1. monoclinic InSbSe in Cm, #8: r²SCAN+rVV10 mean Bader basin volume V_Bader of In 23.6 Å3, mean Bader basin volume V_Bader of Sb 41.3 Å3, mean Bader basin volume V_Bader of Se 35.2 Å3
2. monoclinic Mg3Pd6Sc in P2_1/m, #11: DFT-r2SCAN mean Bader basin volume V_Bader of Sc 10.3 Å3, mean Bader basin volume V_Bader of Mg 5.5 Å3, mean Bader basin volume V_Bader of Pd 21.9 Å3
3. Ruddlesden-Popper Al2O7Sm2Sr: DFT-r2SCAN mean Bader basin volume V_Bader of Sr 14.7 Å3, mean Bader basin volume V_Bader of Sm 14.7 Å3, mean Bader basin volume V_Bader of Al 3.1 Å3, mean Bader basin volume V_Bader of O 12.4 Å3
4. Rb2Hg3Br8 in C2/m: r²SCAN+rVV10 mean Bader basin volume V_Bader of Rb 28.4 Å3, mean Bader basin volume V_Bader of Hg 25.0 Å3, mean Bader basin volume V_Bader of Br 39.0 Å3
5. tetragonal MgRuSn in P4/nmm, #129: DFT-r2SCAN mean Bader basin volume V_Bader of Mg 6.7 Å3, mean Bader basin volume V_Bader of Ru 22.3 Å3, mean Bader basin volume V_Bader of Sn 30.6 Å3
6. rhombohedral N3Pr3Se2Si in R-3, #148: DFT-r2SCAN mean Bader basin volume V_Bader of Pr 19.9 Å3, mean Bader basin volume V_Bader of Si 3.3 Å3, mean Bader basin volume V_Bader of N 17.0 Å3, mean Bader basin volume V_Bader of Se 35.7 Å3
7. triclinic C6H6KLiO7 in P-1, #2: r²SCAN+rVV10 mean Bader basin volume V_Bader of K 18.9 Å3, mean Bader basin volume V_Bader of Li 3.0 Å3, mean Bader basin volume V_Bader of H 4.5 Å3, mean Bader basin volume V_Bader of C 5.9 Å3, mean Bader basin volume V_Bader of O 16.1 Å3
8. monoclinic As2LiNa2 in C2/m, #12: DFT-r2SCAN mean Bader basin volume V_Bader of Na 10.1 Å3, mean Bader basin volume V_Bader of Li 3.8 Å3, mean Bader basin volume V_Bader of As 41.8 Å3